At the DFT-LDA level, the MgCd2Hg2S5(100) surface (space group I-4m2) (thickness t = 8.3 Å) shows an electron affinity of 4.38 eV.
According to HISS, a (11-20) thin film of FrLuS2 (~8 Å thick, indexed on the ordered crystal's axes) has an electron affinity of 1.53 eV.
According to r2SCAN+D3(BJ), the Li3NbO4(100) surface (space group I4/mmm) (thickness t = 6.1 Å) has an electron affinity of 4.27 eV.
At the r2SCAN+SOC level, a sheet of GeBiGaTe4 (space group C2/m) (2 layers) shows an electron affinity of 4.54 eV.
At the r2SCAN meta-GGA level, the SrZnCl4(001) surface (space group I4_1/a) (thickness t = 14.3 Å) shows an electron affinity of 2.71 eV.
At the HLE17 level, the Mg2PbS3(11-20) surface (space group P-3m1) (thickness t = 3.8 Å) shows an electron affinity of 3.66 eV.
At the r2SCAN+D3(BJ) level, the (100) surface of CaAg2GeS4 (space group I222) (16.9 Å film) shows an electron affinity of 4.38 eV.
At the r2SCAN meta-GGA level, the (100) surface of CuIrS2 (space group P2/m) (17.7 Å film) shows an electron affinity of 3.50 eV.
At the DFT (PBEsol) level, the (110) surface of BaCaZnAs2 (space group Cmc21) (16.7 Å film) shows an electron affinity of 2.07 eV.
According to r2SCAN+D3(BJ), a two-dimensional (2D) nanosheet of CaMgP2Se6 (space group R3) (number of layers: 4) has an electron affinity of 4.01 eV.
At the HSE06 hybrid DFT level, the (11-20) surface of InAl4As4Sb (space group R3m) (6.2 Å film) shows an electron affinity of 4.72 eV.
At the rSCAN level, the PbCdSe2(10-10) surface (space group P6_3mc) (thickness t = 7.3 Å) shows an electron affinity of 3.80 eV.
At the vdW-DF2 level, a two-dimensional (2D) nanosheet of W2SeTe3 (space group P2_1/m) (1-layer) (remark: doubtful) shows an electron affinity of 4.30 eV.
According to r2SCAN meta-GGA, a two-dimensional (2D) nanosheet of Ga2SeS (space group R3m) (number of layers: 2) (remark: doubtful) has an electron affinity of 3.56 eV.
At the mBEEF level, the Cd5SSe2Te2(010) surface (space group Cm) (thickness t = 4.4 Å) shows an electron affinity of 3.67 eV.
According to vdW-DF-cx, a (100) thin film of SrS3 (thickness ≈ 13 Å) has an electron affinity of 4.14 eV.